Simulation summary

The N_O-N_O associate in tetragonal rutile stannic oxide (charge 0, spin 1, about C2h symmetry, nucleus: Sn with 6 O at 2.06 to 2.07 Å, 3.79 Å from the atom with the most spin, mean of 4 alike) was studied in DD-PBE0 on HSE06 geometries (remark: the isotropic part lacks core polarization), where its isotropic component of the tin-119 hyperfine tensor equals 6.46 MHz and its A_dip(¹¹⁹Sn) (A∥ = A_iso + 2A_dip) equals -0.58 MHz.